Simulation summary

| compound | symmetry | case | functional | density of states within about 0.4 eV of the Fermi level [states/eV per atom] |
|---|---|---|---|---|
| Al8 Co1 La2 | P4/mmm, tetragonal | - | PBEsol | 0.362 |
| Hf1 In2 Pd1 | P4/mmm, tetragonal | point defect Ge_{In}, sublattice concentration 1/16 | mBEEF | 0.388 |